We ran vdW-DF-cx on SeTeW (#12) (under biaxial strain of -3% in the (100) plane) and found that its near-Fermi-level density of states (DOS, window half-width ≈ 0.2 eV) is 0.297 states/eV per atom, its energy relative to the unstrained structure is 26.75 meV per atom and its mean in-plane stress σ∥ (positive = tensile) is -6.216 GPa.
We ran DFT-PBEsol on Cu2TeF6 (P-31m) and found that its hole effective mass mh* harmonically averaged over directions is 2.035 m₀.
We ran PET-OMAD-S (machine-learned potential) on ClMgS2Sb (#12) and found that its E_form is -1.02 eV/atom.
We ran DFT-PBEsol on AlIn2N6Sc3 (#164) and found that its ΘD (elastic) is 661.0 K.